Calculated properties

formula; symmetry; case; functional; phonon thermal conductivity along the a axis [W m⁻¹ K⁻¹]; lattice thermal conductivity κ_l in the b direction [W m⁻¹ K⁻¹]; κ_ph ∥ c [W m⁻¹ K⁻¹]
thorium titanate; C2/c, monoclinic; evaluated at temperature T = 600 K; DFT-r2SCAN; 2.1; 2.5; 3.2